According to r²SCAN, a (0001)-oriented surface of rhombohedral Sc6IrO12 (R-3, rhombohedral) has a surface formation energy of 0.92 J/m^2.
According to r²SCAN, the (100) surface of Co8Ir (I4/mmm) has a surface formation energy of 2.53 J/m^2.
According to r²SCAN, a (001)-oriented surface of monoclinic Bi2P4O13 (C2/c, monoclinic) has a surface formation energy of 0.32 J/m^2.
According to r2SCAN+U, a (312)-oriented surface of monoclinic SrLaNiTaO6 (Cm, monoclinic) has a surface formation energy of 1.30 J/m^2.
At the r2SCAN+rVV10 level, a (023)-oriented surface of orthorhombic Ba4BiS2 (Cmcm, orthorhombic) shows a surface formation energy of 0.52 J/m^2.
According to r²SCAN, the (11-20) surface of Zr2PtAl3 (R-3m) has a surface formation energy of 1.93 J/m^2.
At the r²SCAN level, a (001)-oriented surface of tetragonal Os2Al3 (I4/mmm, tetragonal) shows a surface formation energy of 1.53 J/m^2.
At the r²SCAN level, the (110) surface of MgNbFe4 (F-43m) shows a surface formation energy of 2.33 J/m^2.
At the r²SCAN level, the (201) surface of IrSbTe (P213) shows a surface formation energy of 1.30 J/m^2.
At the r²SCAN level, a (211)-oriented surface of triclinic Li2Mg2Ag5 (P-1, triclinic) shows a surface formation energy of 0.86 J/m^2.
At the r2SCAN+rVV10 level, a (211)-oriented surface of cubic Sr3Ta4O12 (Im-3, cubic) shows a surface formation energy of 1.70 J/m^2.
At the r²SCAN level, the (110) surface of zinc-blende BeSe (F-43m) shows a surface formation energy of 0.57 J/m^2.
At the r²SCAN level, a (11-20)-oriented surface of rhombohedral Gd15LuCu16O48 (R3, rhombohedral) (remark: may be polar) shows a surface formation energy of 1.26 J/m^2.
At the r2SCAN+rVV10 level, a (101)-oriented surface of monoclinic KBiP2S6 (P21, monoclinic) shows a surface formation energy of 0.26 J/m^2.
As measured, TiO2 (rutile, P42/mnm) has a mean surface energy of 2.2 J/m² (surface enthalpy). According to r²SCAN, the (021) surface of TiO2-II (Pbcn) has a surface formation energy of 1.12 J/m^2.
According to r2SCAN+rVV10, a (11-20)-oriented surface of hexagonal Sc3PdAl3Si2 (P-62m, hexagonal) has a surface formation energy of 1.67 J/m^2.
According to r²SCAN, a (1-20)-oriented surface of triclinic BaRhHf7O16 (P1, triclinic) (remark: may be polar) has a surface formation energy of 1.04 J/m^2.
According to r²SCAN, a (11-1)-oriented surface of monoclinic ordered CuInTe0.5S1.5 (C2, monoclinic) has a surface formation energy of 0.43 J/m^2.
According to r²SCAN, a (21-31)-oriented surface of hexagonal Hf2Ta2Al3 (P6/mmm, hexagonal) has a surface formation energy of 2.24 J/m^2.
At the r²SCAN level, a (0001)-oriented surface of hexagonal Er2FeIr3 (P63/mmc, hexagonal) shows a surface formation energy of 2.07 J/m^2.
According to r²SCAN, a (111)-oriented surface of monoclinic Mg15MoSi16O48 (Cm, monoclinic) has a surface formation energy of 1.01 J/m^2.
According to r²SCAN, a (112)-oriented surface of tetragonal Ca5Ni2Sb (I4/mcm, tetragonal) (nonmagnetic calculation) has a surface formation energy of 0.66 J/m^2.
According to r²SCAN, a (001)-oriented surface of monoclinic Ti3ON (C2/m, monoclinic) has a surface formation energy of 1.99 J/m^2.
At the r²SCAN level, a (110)-oriented surface of orthorhombic MgZr8 (Cmcm, orthorhombic) shows a surface formation energy of 1.63 J/m^2.
According to r²SCAN, a (10-3)-oriented surface of monoclinic V32N3 (P2/m, monoclinic) has a surface formation energy of 2.75 J/m^2.
At the r2SCAN+U level, a (110)-oriented surface of tetragonal ZnMnSnO4 (P4122, tetragonal) (remark: may be polar) shows a surface formation energy of 1.51 J/m^2.
According to r²SCAN, the (001) surface of ZnIn2GeN4 (I-42m) (remark: may be polar) has a surface formation energy of 2.26 J/m^2.
According to r2SCAN+rVV10, the (40-1) surface of Sc2GeTe4 (C2/m) has a surface formation energy of 0.37 J/m^2.
At the r²SCAN level, the (107) surface of V4W3 (I4/mmm) shows a surface formation energy of 3.03 J/m^2.
At the r²SCAN level, the (131) surface of Ti2MoGe6 (C222) shows a surface formation energy of 1.35 J/m^2.
At the r2SCAN+rVV10 level, a (111)-oriented surface of tetragonal SrYPd2 (P4/mmm, tetragonal) shows a surface formation energy of 1.08 J/m^2.
According to r²SCAN, a (013)-oriented surface of orthorhombic LuNiRu (Imma, orthorhombic) (nonmagnetic calculation) has a surface formation energy of 2.07 J/m^2.